First-principles data

Calculations on MnO4Te [P21/c] with r2SCAN+U yield a theoretical direct-gap volume deformation potential aV of 1.32 eV, a relative change in magnetic moment per unit volumetric strain, (dM/M)/(dV/V) of 0.09 and an inverse volume compressibility of 141 GPa.
Calculations on BaMn2O(PO4)2 [C2] with r2SCAN+U yield a theoretical direct-gap volume deformation potential aV of -1.96 eV, a relative change in magnetic moment per unit volumetric strain, (dM/M)/(dV/V) of 0.09 and an inverse volume compressibility of 56.4 GPa.
With r2SCAN+rVV10, we obtain for C28H32Br2CuN8O2 [P-1] a theoretical direct-gap volume deformation potential aV of 0.62 eV and an inverse volume compressibility of 13.1 GPa.
Calculations on AgAlCr4Se8 [F-43m] with DFT (r2SCAN) yield a theoretical direct-gap volume deformation potential aV of 2.71 eV, a relative change in magnetic moment per unit volumetric strain, (dM/M)/(dV/V) of 0.48 and an inverse volume compressibility of 75.8 GPa.
Calculations on SnSO4 (tin(II) sulfate) [P-1] with r2SCAN+rVV10 yield a theoretical direct-gap volume deformation potential aV of 2.74 eV and an inverse volume compressibility of 25.2 GPa.
With DFT (r2SCAN), we obtain for CaO4PdSc [C2/c] a theoretical direct-gap volume deformation potential aV of 0.25 eV, a relative change in magnetic moment per unit volumetric strain, (dM/M)/(dV/V) of 0.64 and an inverse volume compressibility of 112 GPa.
Calculations on MgMoO4 [Cmcm] with DFT (r2SCAN) yield a theoretical direct-gap volume deformation potential aV of 0.37 eV and an inverse volume compressibility of 61.0 GPa.
Calculations on Se [C2/m] with r2SCAN+rVV10 yield a theoretical direct-gap volume deformation potential aV of 4.93 eV and an inverse volume compressibility of 16.3 GPa. Measurements on Se (P3121) find a bulk modulus of 8.3 GPa (298 K).
With r2SCAN+rVV10, we obtain for AlCuP2Se6 [R3] a theoretical direct-gap volume deformation potential aV of -1.05 eV and an inverse volume compressibility of 24.0 GPa.
Calculations on BaMnSe2 [P21/c] with r2SCAN+rVV10 yield a theoretical direct-gap volume deformation potential aV of 1.47 eV, a relative change in magnetic moment per unit volumetric strain, (dM/M)/(dV/V) of 0.10 and an inverse volume compressibility of 35.0 GPa.
With DFT (r2SCAN), we obtain for CrLaN3 [C2/c] a theoretical direct-gap volume deformation potential aV of 0.16 eV and an inverse volume compressibility of 106 GPa.
With r2SCAN+rVV10, we obtain for C14H10Cl4 [P21] a theoretical direct-gap volume deformation potential aV of 0.87 eV and an inverse volume compressibility of 10.3 GPa.
Calculations on Al4As4CdSe [R3m] with DFT (r2SCAN) yield a theoretical direct-gap volume deformation potential aV of -6.40 eV and an inverse volume compressibility of 70.5 GPa.
Calculations on SrHfO3 (strontium hafnium oxide) [Pnma] with DFT (r2SCAN) yield a theoretical direct-gap volume deformation potential aV of -1.51 eV and an inverse volume compressibility of 167 GPa.
With DFT (r2SCAN), we obtain for AgPO2F2 [C2/c] a theoretical direct-gap volume deformation potential aV of 0.97 eV and an inverse volume compressibility of 14.1 GPa.
With DFT (r2SCAN), we obtain for BiCaO5V [P-1] a theoretical direct-gap volume deformation potential aV of 5.41 eV and an inverse volume compressibility of 47.9 GPa.
Calculations on InSeSi [R-3m] with r2SCAN+rVV10 yield a theoretical direct-gap volume deformation potential aV of 0.25 eV and an inverse volume compressibility of 33.9 GPa.
Calculations on AgLa5Te8 [I-4] with r2SCAN+rVV10 yield a theoretical direct-gap volume deformation potential aV of 1.32 eV and an inverse volume compressibility of 52.0 GPa.
Calculations on FeAl2O4 (ferrous aluminate) [I41/amd] with r2SCAN+U yield a theoretical direct-gap volume deformation potential aV of 0.93 eV, a relative change in magnetic moment per unit volumetric strain, (dM/M)/(dV/V) of 0.03 and an inverse volume compressibility of 206 GPa. As measured, FeAl2O4 (hercinite, Fd-3m) has a bulk modulus of 210.3 GPa (adiabatic).
With r2SCAN+U, we obtain for W3O8 [P2/c] a theoretical direct-gap volume deformation potential aV of -0.06 eV, a relative change in magnetic moment per unit volumetric strain, (dM/M)/(dV/V) of 0.18 and an inverse volume compressibility of 131 GPa.
With r2SCAN+rVV10, we obtain for Bi2S4Sn [C2/m] a theoretical direct-gap volume deformation potential aV of 0.74 eV and an inverse volume compressibility of 42.0 GPa.
With DFT (r2SCAN), we obtain for AsLaO3 [R3m] a theoretical direct-gap volume deformation potential aV of -1.04 eV and an inverse volume compressibility of 27.0 GPa.
With DFT (r2SCAN), we obtain for Ba4Ir2O10Ru [Cmc21] a theoretical direct-gap volume deformation potential aV of 0.45 eV, a relative change in magnetic moment per unit volumetric strain, (dM/M)/(dV/V) of 1.30 and an inverse volume compressibility of 108 GPa.
Calculations on C15H13MnNO5 [P-1] with r2SCAN+rVV10 yield a theoretical direct-gap volume deformation potential aV of 2.08 eV, a relative change in magnetic moment per unit volumetric strain, (dM/M)/(dV/V) of 0.06 and an inverse volume compressibility of 19.6 GPa.
Calculations on CsCu5S3 [Pmma] with DFT (r2SCAN) yield a theoretical direct-gap volume deformation potential aV of 0.05 eV and an inverse volume compressibility of 39.0 GPa.
With r2SCAN+rVV10, we obtain for CsTe3TmZn [Cmcm] (remark: 4f levels left out) a theoretical direct-gap volume deformation potential aV of 0.94 eV and an inverse volume compressibility of 22.4 GPa.
Calculations on BaAl2As2O7 [R32] with DFT (r2SCAN) yield a theoretical direct-gap volume deformation potential aV of 0.04 eV and an inverse volume compressibility of 66.6 GPa.
Calculations on BaSe4SnSr [Ama2] with r2SCAN+rVV10 yield a theoretical direct-gap volume deformation potential aV of -0.90 eV and an inverse volume compressibility of 27.9 GPa.
With r2SCAN+rVV10, we obtain for Cl6LiScTl2 [Fm-3m] a theoretical direct-gap volume deformation potential aV of -0.36 eV and an inverse volume compressibility of 32.5 GPa.
With r2SCAN+rVV10, we obtain for CuAlTe2 (copper aluminium ditelluride) [Pm] a theoretical direct-gap volume deformation potential aV of 1.26 eV and an inverse volume compressibility of 20.3 GPa.
Calculations on TmMoO4Cl [C2/m] with DFT (r2SCAN) (remark: 4f levels left out) yield a theoretical direct-gap volume deformation potential aV of -0.69 eV and an inverse volume compressibility of 82.8 GPa.
Calculations on AlIn2P3 [I-4m2] with DFT (r2SCAN) yield a theoretical direct-gap volume deformation potential aV of -6.31 eV and an inverse volume compressibility of 75.5 GPa.